Calculated properties

Q: What does the study of a defect (r²SCAN, against HSE06's band edges) give for interstitial H in bixbyite In2O3 (Ia-3)?
A: The E_form (mid-gap Fermi level, growth conditions favoring the defect) is -0.50 eV.

Q: What does r²SCAN, of the electrons alone, at long wavelengths give for Pb2WO5 (C2/m, monoclinic)?
A: The n_max − n_min is 0.111 and the real part of the refractive index is 2.049.